Calculated properties

[HISS] 4H-SiC, substitutional boron on the carbon site (B_C), C_k site, net magnetic moment 2 μB when the charge is +1 and 1 μB when it is 0 (remark: this method missed its lab check): transition level above valence band (+1/0) = 0.25 eV, transition level below conduction band (+1/0) = 3.43 eV
[HSE06] 2H-MoTe2 (No. 194), substitutional silicon on the molybdenum site (Si_Mo) (remark: a charge may not be stable): transition level above valence band (-1/-2) = 1.13 eV, transition level below conduction band (-1/-2) = 0.08 eV
[dielectric-dependent range-separated hybrid r²SCAN] an adatom of P on free-standing monolayer 2H-WSe2 (remark: the same atoms are lower as another defect; such values missed their lab check): transition level above valence band (+1/0) = 0.48 eV, transition level below conduction band (+1/0) = 2.10 eV, transition level relative to the vacuum level (+1/0) = -5.29 eV, transition level above valence band (0/-1) = 1.98 eV, transition level below conduction band (0/-1) = 0.60 eV, transition level relative to the vacuum level (0/-1) = -3.79 eV
[r²SCAN] bixbyite In2O3 (No. 206), substitutional nitrogen on the oxygen site paired with substitutional aluminum on the indium site (N_O–Al_In), charge-state-specific ground-state geometry (remark: its two charges lie on unlike sites or axes; not checked against measurements): transition level above valence band (+1/0) = 1.04 eV, pressure coefficient of the transition level's height above the valence band (+1/0) = -7 meV/GPa, pressure coefficient of the transition level's depth below the conduction band (+1/0) = 41 meV/GPa
[r²SCAN] substitutional N at the O site in amorphous InGaZnO4 quenched at 3 K/ps, at the oxygen site whose three bonds to indium measured 2.06, 2.09 and 2.10 Å before defect formation (remark: a learned potential made the glass; not checked against measurements, and a related check on crystals missed; one site in one model): transition level above valence band (+1/-1) = 0.94 eV
[HISS] m-HfO2, substitutional palladium on the hafnium site (Pd_Hf), spin magnetic moments of 1 and 0 μB in charge states -1 and -2, respectively, metastable in charge state -1 (remark: this method missed its lab check): transition level above valence band (-1/-2) = 2.45 eV, transition level below conduction band (-1/-2) = 4.12 eV
[DD-RSH-CAM] HfZrO4 (P-1), Na on Zr's site, an ordered alloy: transition level above valence band (+1/0) = 1.47 eV, transition level below conduction band (+1/0) = 5.04 eV, transition level above valence band (0/-1) = 2.29 eV, transition level below conduction band (0/-1) = 4.23 eV, transition level above valence band (-1/-3) = 2.35 eV, transition level below conduction band (-1/-3) = 4.16 eV
[DD-r²SCAN] β-Si3N4, nitrogen vacancy paired with a silicon antisite on the nitrogen site (V_N–Si_N), charge-state-specific ground-state geometry (remark: its two charges lie on unlike sites or axes; not checked against measurements): transition level above valence band (0/-2) = 4.22 eV, pressure coefficient of the transition level's height above the valence band (0/-2) = -3 meV/GPa, pressure coefficient of the transition level's depth below the conduction band (0/-2) = 18 meV/GPa
[HSE06] diamond cubic Si, sodium in an interstitial position paired with a substitutional platinum atom (Na_i–Pt_Si), net magnetization 0 μB (q = +1), 1 μB (q = 0) (remark: the spin is unsure): transition level above valence band (+1/0) = 0.53 eV, transition level below conduction band (+1/0) = 0.61 eV
[rev-vdW-DF2] in-plane V_Se–V_Se divacancy in free-standing monolayer 1T-PtSe2 (remark: such values missed their lab check): transition level above valence band (+1/0) = 0.12 eV, transition level below conduction band (+1/0) = 1.19 eV, transition level relative to the vacuum level (+1/0) = -5.75 eV, transition level above valence band (0/-1) = 1.34 eV, transition level below conduction band (0/-1) = -0.04 eV, transition level relative to the vacuum level (0/-1) = -4.52 eV
[dielectric-dependent range-separated hybrid r²SCAN] an adatom of Na on free-standing monolayer 1T-HfS2 (remark: a shallow level, mostly set by the cell's size; depends on the cell's size; such values missed their lab check): transition level above valence band (+1/0) = 2.39 eV, transition level below conduction band (+1/0) = 0.67 eV, transition level relative to the vacuum level (+1/0) = -5.11 eV
[HSE06] diamond-cubic Ge, substitutional sulfur atom (S_Ge) (remark: an unsure finite-size correction; spin-orbit coupling matters here, and is left out; this method missed its lab check): transition level above valence band (+1/0) = 0.51 eV, transition level below conduction band (+1/0) = 0.25 eV; vs experiment: Ge (Fd-3m): defect level below the conduction band 0.3 eV (for S, donor (+/0), substitutional)
[r²SCAN] corundum (Al2O3), substitutional tin on the aluminum site (Sn_Al), charge-state-specific ground-state geometry (remark: not checked against measurements): transition level above valence band (+1/-1) = 5.05 eV, pressure coefficient of the transition level's height above the valence band (+1/-1) = 24 meV/GPa, pressure coefficient of the transition level's depth below the conduction band (+1/-1) = 25 meV/GPa
[DD-RSH-CAM] ZrO2 (P42/nmc), Be on Zr's site: transition level above valence band (+4/+3) = 1.82 eV, transition level below conduction band (+4/+3) = 4.85 eV
[DD-RSH-CAM] ferroelectric LiTaO3, substitutional boron on the tantalum site (B_Ta) (remark: the carriers may be the host's own; a charge may not be stable): transition level above valence band (+4/+3) = 1.00 eV, transition level below conduction band (+4/+3) = 5.63 eV
[DD-RSH-CAM] cubic diamond (C), hydrogen in an interstitial position (H_i) (remark: not checked against measurements): transition level above valence band (+1/0) = 1.74 eV, transition level below conduction band (+1/0) = 3.82 eV, transition level above valence band (0/-1) = 4.10 eV, transition level below conduction band (0/-1) = 1.46 eV
[r²SCAN+rVV10 + spin-orbit coupling] Li_ad on free-standing ML InSe (remark: depends on the cell's size; such values missed their lab check): transition level above valence band (0/-1) = 2.29 eV, transition level below conduction band (0/-1) = -0.25 eV, transition level relative to the vacuum level (0/-1) = -3.95 eV
[rev-vdW-DF2] Na adatom on a freestanding h-BN monolayer (remark: such values missed their lab check): transition level above valence band (+1/0) = 1.87 eV, transition level relative to the vacuum level (+1/0) = -4.10 eV
[DD-RSH-CAM] ferroelectric LiNbO3, substitutional titanium on the niobium site (Ti_Nb) (remark: less sure for a partly filled d or f shell; this method missed its lab check): transition level above valence band (+3/+2) = 1.83 eV, transition level below conduction band (+3/+2) = 4.47 eV
[DD-RSH-CAM] 2H-WS2, substitutional cerium on the tungsten site (Ce_W) (remark: less sure for a partly filled d or f shell; not checked against measurements): transition level above valence band (-1/-2) = 0.75 eV, transition level below conduction band (-1/-2) = 0.87 eV
[DD-r²SCAN] α-quartz SiO2, substitutional germanium on the silicon site (Ge_Si), net magnetization 0 μB (q = 0), 1 μB (q = -1) (remark: the same atoms are lower as another defect): transition level above valence band (0/-1) = 9.15 eV, transition level below conduction band (0/-1) = 1.43 eV
[HSE06] ordered Ga0.125Al0.875N (No. 8), substitutional antimony on the gallium site (Sb_Ga), ordered alloy (remark: a charge may not be stable; the host's gap may be too narrow): transition level above valence band (0/-1) = 4.69 eV, transition level below conduction band (0/-1) = 0.54 eV, transition level above valence band (-1/-2) = 4.80 eV, transition level below conduction band (-1/-2) = 0.43 eV
[HSE06] wurtzite GaN (P63mc), Cr on Ga's site, in its lowest form at each charge (remark: not checked against measurements): transition level above valence band (0/-1) = 3.04 eV, pressure coefficient of the transition level's height above the valence band (0/-1) = 19 meV/GPa, pressure coefficient of the transition level's depth below the conduction band (0/-1) = 19 meV/GPa
[rev-vdW-DF2] N substituting for Se beside an empty Se site in the other Se sublayer of an unsupported 2H-MoSe2 monolayer (remark: such values missed their lab check): transition level above valence band (+1/0) = 0.42 eV, transition level below conduction band (+1/0) = 1.07 eV, transition level relative to the vacuum level (+1/0) = -5.11 eV, transition level above valence band (0/-1) = 1.29 eV, transition level below conduction band (0/-1) = 0.21 eV, transition level relative to the vacuum level (0/-1) = -4.25 eV